Relaxed structures from a DFT study of the aqueous cleavage of the In-O bond of In(OH)2(H2O)-OIn(OH)2(H2O) (a cluster model of In2O3) by HF2⁻; 3 further explicit waters

They can include metastable forms and fragments. Learned potentials proposed many of the starting structures.

An intermediate (2 F, 15 H, 2 In and 10 O atoms, charge -1, singlet), relaxed in B3LYP-D4 in a continuum of water:
29
pbc="F F F"
O -2.025 -1.186 -2.12
In 0.217 -1.247 -1.831
O 0.621 -1.278 -3.841
O -0.065 -2.869 -0.553
O -0.037 0.597 -0.81
In -1.043 0.616 1.152
O -1.837 0.742 3.089
O -0.026 -1.394 1.631
O -2.707 -0.233 0.11
F 2.468 -0.634 1.311
F -1.542 2.653 0.763
O 2.385 -1.241 -1.124
O 0.825 3.739 0.419
O 1.011 1.418 1.887
H -2.304 -0.561 -2.808
H -3.203 -0.845 0.673
H -0.142 -2.036 0.863
H -0.917 -3.29 -0.742
H -1.713 -0.109 3.533
H 0.952 -1.209 1.616
H -2.381 -0.805 -1.21
H 1.58 -1.323 -3.974
H -0.126 3.469 0.51
H 2.451 -0.975 -0.138
H 2.931 -0.606 -1.613
H 0.809 1.066 -0.748
H 0.91 4.561 0.925
H 1.207 2.245 1.387
H 1.699 0.735 1.641

The products' complex (2 F, 15 H, 2 In and 10 O atoms, charge -1, singlet), relaxed in B3LYP-D4 in a continuum of water:
29
pbc="F F F"
O -0.148 0.566 2.01
In -0.895 -1.373 2.263
O -1.174 -1.958 4.213
O 1.464 2.923 -0.875
O 0.296 -2.597 1.074
In -0.243 -0.065 -2.12
O -0.773 1.366 -0.432
O -1.866 -1.384 -1.313
O 1.255 -1.008 -0.755
F 0.041 -1.627 -3.48
F -1.707 0.886 -3.269
O -2.644 -1.428 1.126
O 1.337 1.185 -2.798
O 2.286 0.91 0.893
H -0.464 1.167 2.702
H -0.411 -1.677 4.741
H 1.015 -2.994 1.588
H 1.488 2.346 -1.709
H -0.592 1.031 0.501
H -3.216 -0.674 1.335
H 0.881 -1.661 -0.074
H 1.716 -0.316 -0.21
H 1.095 1.567 -3.655
H -2.18 -1.359 -0.335
H -0.152 2.125 -0.528
H -1.685 -2.315 -1.514
H 1.688 3.825 -1.145
H 2.14 1.712 0.347
H 1.449 0.826 1.419

The reactants' complex (2 F, 15 H, 2 In and 10 O atoms, charge -1, singlet), relaxed in B3LYP-D4 in a continuum of water:
29
pbc="F F F"
O 2.11 0.355 1.972
In 2.14 0.676 -0.086
O 3.714 1.301 -1.242
O -2.54 0.745 -0.029
O 0.272 0.177 -0.964
In -1.148 -1.049 0.188
O -1.927 -1.572 -1.907
O -2.689 -2.075 1.16
O -0.502 0.077 2.07
F -1.059 2.496 1.212
F -2.904 0.62 -2.537
O 2.627 -1.518 -0.352
O 1.277 2.74 0.343
O 0.375 -2.537 0.193
H 2.606 -0.451 2.182
H -0.732 1.031 1.891
H -2.709 0.859 -1.018
H -2.049 1.538 0.318
H -2.363 -0.708 -2.264
H -2.404 -2.987 1.319
H 0.504 0.093 2.137
H 3.703 2.268 -1.302
H -2.638 -2.23 -1.854
H 1.731 -2.005 -0.131
H 2.849 -1.752 -1.267
H -0.176 0.977 -1.277
H 1.254 3.303 -0.447
H 0.31 2.673 0.676
H 0.368 -3.046 1.017
